First-principles data

ordered Cd0.75Zn0.25S [I-42m], (102) facet | r²SCAN (remark: on (102), nearest to Cd and S) | r2SCAN H2(g) dissociative chemisorption barrier 1.05 eV | DFT-r2SCAN reaction barrier for H2 dissociation from the adsorbed molecular precursor 1.12 eV | DFT-r2SCAN transition-state energy for bond cleavage in H2 1.05 eV | r2SCAN dissociative adsorption energy of H2 (adjacent fragments) 0.78 eV
ordered Mg0.4Zn0.6Se0.2S0.8 [Imm2] | r²SCAN | ΔE_f -1.21 eV/atom
ordered Mg0.25Cd0.75S [P-43m], Li_Mg | the study of a defect (r²SCAN+rVV10, along one configuration coordinate) | defect luminescence FWHM at 300 K 0.46 eV | Huang–Rhys parameter S of the defect center 32.7
Sc6SbS4 [Cmcm] | r²SCAN | net magnetic moment μ 0.00 μB per atom
Ti4Rh3 [R-3] | r²SCAN | V/N 14.8 Å3/atom
V2Zn4O9 [P21] | HSE06 | net magnetic moment μ 0.00 μB per atom
Sr24NbV15O64 [R3m] | r²SCAN | net magnetic moment μ 0.00 μB per atom
RuSc8Gd7O16 [Pm] | r²SCAN (remark: the magnetic order is undecided) | net magnetic moment μ 0.01 μB per atom
Zn3P2S8 [I-4m2], (110) surface | r²SCAN | E_surf 0.17 J/m^2
InDy3Se2 [P-3m1], (01-12) facet | r²SCAN+rVV10 | work function 3.32 eV
Ta5Se2 [I4/mmm] | optB86b-vdW | interlayer sliding barrier 7.76 meV/Å^2 | interlayer slip barrier (harder-to-shear interface if there are two) 7.76 meV/Å^2
ZnNi4Ce [P-6m2] | r²SCAN+rVV10 | ΔE_f -0.29 eV/atom
ordered Mg0.25Zn0.75O [Cm], (010) facet | the study of adsorption in HSE06+D4 (starting from r²SCAN's structures) | CO adsorption energy (HSE06+D4) -0.67 eV
SrAg2Sn2 [I4/mmm], (101) surface | r²SCAN+rVV10 | work function 3.37 eV
Sc3Fe7B2 [R-3m], (0001) surface | r²SCAN | work function 3.08 eV
Ti5Fe11O24 [P1] | HSE06 | ΔE_f -2.25 eV/atom